Calculated properties

the gas-phase protolysis RuF5 + CH3OH → Ru(CH3O)F4 + HF | ωB97X-D3(BJ) | Ru–O internuclear separation for the new bond in the first-listed product 1.79 angstrom | MBO of the newly formed Ru–O bond in product 1 1.19 | partial atomic charge (Hirshfeld) on Ru in product 1 0.96 e | H-F distance (new bond, second product) 0.93 angstrom | Mayer bond order between the newly bonded H and F atoms in the second product 0.97
reactant complex of the gas-phase protolysis Ru(acac)2(CO)2 + H2O2 → Ru(acac)(OOH)(CO)2 + Hacac, singlet; Hacac: acetylacetone (enol), acac: acetylacetonate | ωB97X-D3(BJ) | Ru-O internuclear distance for the bond broken in going from reactants to products 2.05 angstrom | MBO of the Ru–O bond that breaks in the reaction 0.90 | H-O internuclear distance for the bond broken in going from reactants to products 0.98 angstrom | MBO of the H–O bond that breaks in the reaction 0.95 | Ru–O separation for the bond created by the reaction 3.79 angstrom | Ru–O Mayer BO (bond made in the reaction) 0.00